Hf3Zr2S9Se [P3m1], neutral Zr vacancy (site 2 of 2), 45-atom cell by HSE06+D3(BJ) -> computed width of the largest electronic gap close to E$_{F}$ 1.190 eV, computed energy separation between the highest filled and lowest empty states 1.190 eV
ZnLiNaO$_{2}$ [P3m1, no. 156], calcium atom occupying a sodium lattice site, substitution level 1/9 by optB88-vdW -> computed width of the largest electronic gap close to E$_{F}$ 1.755 eV, computed energy separation between the highest filled and lowest empty states 0.000 eV